Compound  Space group  Case  Functional  Remark  Surface energy [J/m²]
tetragonal Rh2 Sn1 Ti1(100) slab  I4/mmm, tetragonal  slab thickness = 6.1 Å  r²SCAN  -  2.02
tetragonal Mo1 Ru1 V1(101) slab  P4/nmm, tetragonal  slab thickness = 11.5 Å  r²SCAN  -  3.16
orthorhombic Hf2 In3 Mg1(100) slab  Cmmm, orthorhombic  slab thickness = 8.3 Å  HSE06  doubtful: it includes the strain energy of another functional's geometry  1.49
LuYO4  Cm  (010) surface, 9.1 Å film  TM  doubtful: it includes the strain energy of another functional's geometry  1.61
tetragonal Ge2 Y3(100) slab  P4/mbm, tetragonal  slab thickness = 3.8 Å  GAM  doubtful: it includes the strain energy of another functional's geometry  1.44
orthorhombic Br1 I1 Pb1(110) slab  Pnma, orthorhombic  slab thickness = 10.0 Å  r²SCAN+rVV10  doubtful: it includes the strain energy of another functional's geometry  0.33
SrPd2InSi  P4/nmm  (100) surface, 4.3 Å film  r²SCAN  -  0.91
B4PAs2Sb  R3m  (11-20) surface, 8.5 Å film  HISS+SOC  doubtful: it includes the strain energy of another functional's geometry  1.51
ScCoFeGe2  I-4m2  (100) surface, 3.9 Å film  r²SCAN  doubtful  1.34
BaPbCl4  P4/mmm  (101) surface, 4.1 Å film  HSE06  -  0.18
monoclinic Al2 Ga1 In3 N6(100) slab  C2, monoclinic  slab thickness = 5.0 Å  rev-vdW-DF2  doubtful: it includes the strain energy of another functional's geometry  1.97
tetragonal Pt8 Ta1(110) slab  I4/mmm, tetragonal  slab thickness = 11.8 Å  EAM (force field)  -  1.97